DFT results

According to PET-OMAD-S (machine-learned potential), CdZn$_2$SeTe$_2$ [P2] (+1.2% uniaxial strain along [010]) has a strain energy of 0.740 meV atom⁻¹ and a uniaxial stress (+ tensile, − compressive) of 0.768 GPa.
According to PBEsol, Na2PbCdCl6 [R3] (+0.5% uniaxial strain along [1-100]) has a strain energy of 0.046 meV atom⁻¹ and a uniaxial stress (+ tensile, − compressive) of 0.111 GPa.
According to LDA, zinc-blende CdS [F-43m] (+2% uniaxial strain along [001]) has a strain energy of 0.917 meV atom⁻¹ and a uniaxial stress (+ tensile, − compressive) of 0.620 GPa.
According to PBEsol, AlGaSb$_2$O$_8$ [P2] (+0.5% biaxial strain in the (001) plane) has a strain energy of 0.580 meV atom⁻¹ and a mean in-plane normal stress in the tension-positive convention of 1.779 GPa.
At the PET-OMAD-S (machine-learned potential) level, BaSrMo$_2$O$_8$ [Pm] (+1.6% biaxial strain in the (100) plane, other dimensions held) shows a strain energy of 2.563 meV atom⁻¹ and a mean in-plane normal stress in the tension-positive convention of 1.537 GPa.
According to r2SCAN, Mg$_3$Zn$_2$Se$_2$Te$_3$ [R3m] (+1% biaxial strain in the (10-10) plane) has a strain energy of 1.406 meV atom⁻¹ and a mean in-plane normal stress in the tension-positive convention of 0.774 GPa.
According to r2SCAN, HfSiC$_2$ [P3m1] (-0.5% uniaxial strain along [0001]) has a strain energy of 0.194 meV atom⁻¹ and a uniaxial stress (+ tensile, − compressive) of -0.900 GPa.
According to r2SCAN, ordered Cd$_{0.8}$Hg$_{0.2}$Te [R3m] (+3% shear strain between [11-20] and [0001]) has a strain energy of 1.205 meV atom⁻¹ and a shear stress of 0.364 GPa.
At the HISS level, PbCdSn$_2$Se$_4$ [P2/m] (+1.6% biaxial strain in the (001) plane) (remark: doubtful: the cells may be in different spin or electronic states, so their differences needn't come from the stated change) shows a strain energy of 1.544 meV atom⁻¹ and a mean in-plane normal stress in the tension-positive convention of 0.666 GPa.
According to r2SCAN, pyrochlore Sc2Si2O7 [Fd-3m] (-3% biaxial strain in the (111) plane) (remark: doubtful: two programs disagree under PBEsol) has a strain energy of 27.68 meV atom⁻¹.
According to r²SCAN+D3(BJ)-ATM+SOC, Ba$_2$BiSbO$_6$ [C2/m] (+3% uniaxial strain along [100]) has a strain energy of 7.047 meV atom⁻¹ and a uniaxial stress (+ tensile, − compressive) of 4.737 GPa.
According to r2SCAN, Y$_6$WO$_{12}$ [R-3] (-1.5% biaxial strain in the (11-20) plane) has a strain energy of 5.095 meV atom⁻¹ and a mean in-plane normal stress in the tension-positive convention of -4.116 GPa.
According to SevenNet-0 (machine-learned potential), magnesium cyanamide [R-3m] (+1% biaxial strain in the (11-20) plane, other dimensions held) has a strain energy of 2.110 meV atom⁻¹ and a mean in-plane normal stress in the tension-positive convention of 2.960 GPa.
According to PBEsol, Rb$_2$CdF$_2$I$_2$ [I4/mmm] (-1% biaxial strain in the (001) plane) has a strain energy of 1.162 meV atom⁻¹ and a mean in-plane normal stress in the tension-positive convention of -0.679 GPa.
According to PET-OMat-S (machine-learned potential), Ti2Pd2GeSi [R3m] (+1.2% biaxial strain in the (0001) plane) has a strain energy of 4.138 meV atom⁻¹ and a mean in-plane normal stress in the tension-positive convention of 3.152 GPa.
At the r2SCAN level, SrLaAg$_2$Ga$_2$ [P-3m1] (-1.2% uniaxial strain along [11-20]) (remark: doubtful: the k-mesh, or the interpolation on it, may be too coarse) shows a strain energy of 0.219 meV atom⁻¹ and a uniaxial stress (+ tensile, − compressive) of -0.535 GPa.
According to LDA, NaH2N [P-421m] (-1% biaxial strain in the (001) plane) has a strain energy of 0.465 meV atom⁻¹ and a mean in-plane normal stress in the tension-positive convention of -0.701 GPa.
According to GFN1-xTB (tight binding), zinc-blende beryllium telluride (+1% biaxial strain in the (111) plane) has a strain energy of 2.773 meV atom⁻¹ and a mean in-plane normal stress in the tension-positive convention of 2.038 GPa.
At the SevenNet-l3i5 (machine-learned potential) level, MgZn4Se2Te3 [I-4m2] (+2.4% uniaxial strain along [001], other dimensions held) shows a strain energy of 2.922 meV atom⁻¹ and a uniaxial stress (+ tensile, − compressive) of 1.403 GPa.
According to LDA, Ga$_2$At$_3$ [I4$_1$/amd] (-1.5% biaxial strain in the (110) plane) has a strain energy of 1.729 meV atom⁻¹ and a mean in-plane normal stress in the tension-positive convention of -0.554 GPa.
At the r2SCAN level, IrAsTe [Pmn2$_1$] (+2% biaxial strain in the (100) plane) shows a strain energy of 13.97 meV atom⁻¹ and a mean in-plane normal stress in the tension-positive convention of 5.185 GPa.
According to r2SCAN, GeSe2O6 [P21/c] (+0.5% biaxial strain in the (100) plane) has a strain energy of 0.174 meV atom⁻¹ and a mean in-plane normal stress in the tension-positive convention of 0.391 GPa.
At the HISS level, TiMoGeC$_3$ [P3m1] (+1.6% biaxial strain in the (0001) plane) shows a strain energy of 8.436 meV atom⁻¹ and a mean in-plane normal stress in the tension-positive convention of 6.622 GPa.
According to LDA, Cs$_2$Cd$_2$SnTe$_4$ [C2/m] (-1% uniaxial strain along [100]) has a strain energy of 0.461 meV atom⁻¹ and a uniaxial stress (+ tensile, − compressive) of -0.443 GPa.
According to r2SCAN, ordered Mg$_{0.5}$Zn$_{0.5}$O [I4$_1$/amd] (-1.5% biaxial strain in the (001) plane) has a strain energy of 4.157 meV atom⁻¹ and a mean in-plane normal stress in the tension-positive convention of -4.747 GPa.
According to r²SCAN+D4, CaF2 [Fm-3m] (+2% uniaxial strain along [110], other dimensions held) has a strain energy of 2.361 meV atom⁻¹ and a uniaxial stress (+ tensile, − compressive) of 2.781 GPa.
According to PBEsol, Na$_2$SnTeO$_6$ [R3] (-1% uniaxial strain along [0001]) has a strain energy of 0.330 meV atom⁻¹ and a uniaxial stress (+ tensile, − compressive) of -0.805 GPa.
At the MACE-MPA-0 (machine-learned potential) level, ordered Mg$_{0.6}$Zn$_{0.4}$O [C2/m] (-0.75% biaxial strain in the (010) plane) shows a strain energy of 1.145 meV atom⁻¹ and a mean in-plane normal stress in the tension-positive convention of -2.499 GPa.
According to LDA, CaGe$_4$O$_9$ [C2] (+0.5% biaxial strain in the (010) plane) has a strain energy of 0.425 meV atom⁻¹ and a mean in-plane normal stress in the tension-positive convention of 1.172 GPa.
According to r2SCAN, Br2Cl2Cs2Pt [Pmm2] ((001) biaxial strain, ε = -1%) has a strain energy of 0.593 meV atom⁻¹ and a mean in-plane normal stress in the tension-positive convention of -0.242 GPa.
At the LDA level, cubic SrTiO3 [Pm-3m] (+1.12% shear strain between [110] and [001]) shows a strain energy of 0.541 meV atom⁻¹ and a shear stress of 1.356 GPa.
At the PET-OMAD-S (machine-learned potential) level, Zn4OTe3 [P-43m] (+1.5% biaxial strain in the (001) plane) shows a strain energy of 2.530 meV atom⁻¹ and a mean in-plane normal stress in the tension-positive convention of 1.141 GPa.